At the PBEsol ΔSCF on r²SCAN geometries level, Al on Hf's site next to N on O's site in monoclinic HfO2 [P21/c] (charge +2, on the O site with 3 Hf at 2.04 to 2.14 Å, atom: Al with 4 O at 1.82 to 1.90 Å and 1 N at 1.89 Å, part of the defect) (remark: such values missed their lab check, which had only other elements) shows an Al 2p core-level shift with respect to Al_Hf in the -1 charge state of 0.07 eV.
At the PBEsol level, a 5-atom Ir cluster on Ru(0001) (unreacted with the surface) (remark: the same calculation in r2SCAN+rVV10 missed its lab check; a larger cell may hold a lower, longer shape) shows an energy of the heaped or upright form less the flat-lying form of 1.51 eV.
According to HSE06 (relaxed in HSE06), interstitial F in amorphous InGaZnO4 (cooling rate of 3 × 10¹² K/s) (at a site where it rests at charge -1 as a fluoride ion, with F bonded to Zn at 2.06 Å, Zn at 2.08 Å, Fermi level at the conduction band minimum, against ½F2) (remark: a learned potential made the glass; not checked against measurements; one site in one model) has a ΔE_f (charge -1) of -2.87 eV.
At the rev-vdW-DF2 level, RhH_ads on rhodium (111) shows a shortest bond from adsorbate Rh to surface Rh of 2.47 Å, a shortest interfacial H–Rh bond, adsorbate H to surface Rh of 1.80 Å and a length of the Rh–H bond in the adsorbed state of 1.67 Å.
According to CCSD(T)//ωB97X-D3(BJ), the gas-phase dissociative ionization e⁻ + SiMe3(NMe2) → SiMe2(NMe2)⁺ + CH3 + 2 e⁻ (remark: not checked against measurements) has a thermochemical reaction threshold ΔE(0 K) of 9.29 eV.
According to transition-state theory on ωB97M-V//r²SCAN+rVV10, the reaction Ru(chd)(CO)3 → Ru(chd)(CO)2* + CO (Ru(chd)(CO)3 = tricarbonyl(1,3-cyclohexadiene)ruthenium) at a full inhibitor layer of butylphosphonic acid (bound by BuPO3H2 + OH* → PC4H10O3* + H2O; 3.4 per nm²) on a-SiO2 with a surface OH coverage of 4.1 per nm² (1.45 nm² cell, gas at 10 Pa) (remark: not checked against measurements; from a constrained structure, not a true saddle; one patch of a glass that a learned potential made; the slab has a lower form; with estimated vibrations) has a log10(k/s⁻¹) from the adsorbed state at 250 °C of -24.7.
According to r²SCAN ΔSCF on r²SCAN+rVV10 geometries, an In atom (in ClIn; bonded to Cl, and to 2 Ru of the surface) of reacted InCl3 (split into ClIn (on Ru) and 2 × Cl (on Al and Ru)) on bare RuAl(110) (coverage 1.00 per nm²) (remark: not checked against measurements; other products may be lower) has a work-function-corrected In 3d5/2 binding energy shift vs. In with 3 bonded Cl neighbours in InCl3 vapour (Φ of the adsorbate-free surface added) of -4.75 eV, an initial-state In 3d5/2 binding energy shift (vs. In bound to 3 Cl in gaseous InCl3, work function of the adsorbate-free surface added) of -1.52 eV and an In 3d5/2 binding-energy shift due to final-state effects, relative to indium bonded to 3 chlorine atoms in gaseous InCl3, after adding the work function of the surface without adsorbates of -3.23 eV.
At the r²SCAN+rVV10 level, initially bare Mo(100), after adsorbing 5.1 S per nm² (0.79 nm² cell) (remark: r2SCAN+rVV10's magnetism here may be an artefact; this method missed its lab check on level shifts) shows an electron work function of 4.05 eV and a Δφ vs. the unmodified surface of -0.10 eV.
According to detailed balance with unit sticking on optB88-vdW//rev-vdW-DF2, Ni(CH2CHCH2)2(ads) on NiSi(111) with Ni/Si termination (remark: the same calculation in rev-vdW-DF2 missed its lab check on binding energies) has a log10 of the desorption rate constant in s⁻¹ at 200 °C of -15.6, a log10 of the desorption rate constant in s⁻¹ at 300 °C of -9.7 and a log10 of the desorption rate constant in s⁻¹ at 400 °C of -5.6.
According to LC-ωPBE-D3(BJ)/SMD//B3LYP-D4 with no outer waters, the ligand-exchange equilibrium [Sn(H2O)5]²⁺ + C2H8N2 ⇌ [Sn(C2H8N2)(H2O)2]²⁺ + 3 H2O in water (ligand, in any protonation state: ethylenediamine) (remark: the same calculation in ωB97M-V/SMD missed its lab check; the method's mean absolute error on like measurements is 8.8 log units) has a log10 of the stability constant at 25 °C of 18.1.
At the a collision-limit estimate on ωB97M-V//PBE0-D3(BJ) level, the gas-phase reaction SnMe3(NH2) → SnMe3 + NH2 (remark: not checked against measurements) shows a common logarithm of an upper bound on the high-pressure-limit rate constant in s⁻¹ at 200 °C of -18.0, a common logarithm of an upper bound on the high-pressure-limit rate constant in s⁻¹ at 300 °C of -11.8 and a common logarithm of an upper bound on the high-pressure-limit rate constant in s⁻¹ at 400 °C of -7.5.
At the r2SCAN level, fluorine substituting for oxygen in amorphous indium gallium zinc oxide (In:Ga:Zn = 10:1:1) (at an O site originally bonded to Ga at 1.86 Å, In at 2.18 Å, In at 2.24 Å, In at 2.28 Å, Fermi level at the conduction band minimum, against ½F2 and ½O2) (remark: a learned potential made the glass; not checked against measurements; one site in one model; in a larger cell the conduction band may take its electrons) shows a ΔE_f (charge -1) of 0.78 eV.
At the harmonic transition-state theory on RPBE//rev-vdW-DF2 level, the reaction TaCl5* + Al* → TaCl4* + AlCl* on Al-terminated Al3Ta(110) (remark: the program warned about an electronic state; a lower path, on which other bonds change too, may exist) shows a 300 °C reverse rate constant per site at unit coverages, log10(k/s⁻¹) of -2.6.
According to LAK ΔSCF on r²SCAN geometries, a Zn atom (neighbours O at 1.94, 1.95 and 1.97 Å; H at 1.78 Å; nearest metal Zn at 2.97 Å; 1.78 Å from the defect) at an O vacancy holding two H (charge 0; as two H on metals; the missing O was bonded to 2 In and 2 Zn; nearest metals In at 2.1 Å, Zn at 2.2 Å, Zn at 2.3 Å, In at 2.3 Å and Zn at 3.3 Å) in amorphous ternary oxide containing indium and zinc in a mole ratio of 2 to 1 (remark: not checked against measurements; a learned potential made the glass) has a Zn 2p core-level binding energy shift relative to the Zn average in the defect-free film of 0.07 eV.
At the r2SCAN level, an O atom (bonded to 3 In; 3.60 Å from the defect) at interstitial H (charge -1; as a hydroxyl; nearest metals In at 2.6 Å, In at 2.8 Å, In at 2.9 Å, Ga at 3.0 Å and In at 3.1 Å) in non-crystalline In–Ga–Zn oxide with [In]:[Ga]:[Zn] = 2:2:1 (remark: not checked against measurements; a learned potential made the glass; the structure isn't a minimum in HSE06; metals trap two of the electrons, and in HSE06 such forms are almost never as stable as charge +1; includes a lasting rearrangement of the glass; without the cell's charged background, about 0.2 eV higher per unit of positive charge; with the core hole its sign may differ) shows an initial-state oxygen 1s core-electron binding energy minus its mean value in the film without defects of -0.23 eV and an initial-state O 1s core-level binding energy shift relative to the same atom in the defect-free structure of -0.02 eV.
According to HSE06-D3(BJ)//r²SCAN+rVV10, the reaction O-H* + (O)2MoF4* → (O)3MoF3* + HF (later ligand exchange; following O-H* + MoF6 → O-MoF5* + HF and then O-H* + O-MoF5* → (O)2MoF4* + HF; the grafted Mo is bonded to two O and one OH of the surface) on hydroxylated (0001) surface of α-Al2O3 with a bridging OH density of 15.3 nm⁻² (1.37 nm² cell) (remark: r2SCAN+rVV10 missed its lab check on barriers) has a reaction barrier of 0.79 eV, a reverse barrier from the adsorbed products of 0.54 eV and an E_a,overall incl. desorption (largest energy increase from any state to a later one) of 0.82 eV.
At the r²SCAN+rVV10 level, a periodic anatase TiO2/ZrO2 (100) heterostructure (1 and 1 cation planes in turn, stress-free, space group P21/m, the ideal anatase cell's axes) (remark: not checked against measurements; from finite fields, so perhaps 2-3% low) shows a high-frequency dielectric constant along a of 4.84, a high-frequency dielectric constant along b of 4.97 and a high-frequency dielectric constant along c of 4.68.
At the PBEsol on HSE06 geometries level, Y on Si's site in β-Si3N4 [P63/m] (charge 0, spin 1/2, about Cs symmetry, nucleus: Y with 5 N at 2.08 to 2.84 Å, part of the defect, 2.17 Å from the atom with the most spin) shows a net unpaired spin inside the atomic Voronoi polyhedron of -0.003 electrons.
According to r²SCAN-D4/SMD//B3LYP-D4, Si-Si bond cleavage by aqueous HF in the SiH2(OH)-Si(SiH3)2GeH3 cluster model of SiGe (3 further explicit waters, etchant at 1 mol/L, associative path) (remark: this method missed its lab check; in ωB97M-V/SMD it lies below a neighboring minimum, so is no barrier from that side) has a free energy of the third activated complex (H transfer) relative to the sum of the individual reactant free energies at 25 °C of 37.8 kJ mol⁻¹.
At the PBEsol level, the band of the symmetric Hf-Cl stretch of Cl bonded to Hf (one mode per cell) at the reacting site after the step O-H* + HfCl4 → O-HfCl3* + HCl on hydroxylated bixbyite In2O3(111), with 3.4 bridging OH per nm² (1.8 nm² cell) (remark: the product may have lower forms) shows an average length of the bonds undergoing the stretching vibration of 2.404 Å.
At the PBEsol on r²SCAN geometries level, nickel impurity atoms dissolved in ZrN [#225] (rich limits set by the pure elements or spontaneous vacancies, ignoring other compounds) (remark: the same calculation in r2SCAN missed its lab check) shows an activation energy for Zr-vacancy-mediated diffusion at equilibrium under Zr-rich conditions, referenced to the most stable site of 7.81 eV, an equilibrium activation energy for diffusion by the N vacancy mechanism, relative to its most stable site (Zr-rich limit) of 2.99 eV, an equilibrium activation energy for diffusion by the Zr vacancy mechanism, relative to its most stable site (N-rich limit) of 2.68 eV and an activation energy for N-vacancy-mediated diffusion at equilibrium under N-rich conditions, referenced to the most stable site of 9.76 eV.
According to HSE06, wurtzite ZnO with 2.08% of the anions replaced by Se (stress-free, Zn48O47Se cell) (remark: the same calculation in r2SCAN+rVV10 missed its lab check) has a high-frequency dielectric constant perpendicular to the c axis of 3.81 and a high-frequency dielectric constant parallel to the c axis of 3.88.
According to scalar-relativistic LDA, the isolated neutral Ru–Hg diatomic system (lowest electronic state found, relative to the separate atoms) (remark: not checked against measurements) has an energy relative to the separated atoms at R = 1.5 Å of 31.04 eV, an energy relative to the separated atoms at R = 1.6 Å of 19.97 eV, an energy relative to the separated atoms at R = 1.8 Å of 7.655 eV, an energy relative to the separated atoms at R = 2 Å of 2.148 eV, an energy relative to the separated atoms at R = 2.2 Å of 0.008 eV and an energy relative to the separated atoms at R = 2.4 Å of -0.630 eV.
At the r²SCAN + T-matrix level, Er on Ga's site in wurtzite GaN [P63mc] (neutral) (remark: not checked against measurements) shows a phonon frequency at the scattering resonance of 2.6 THz.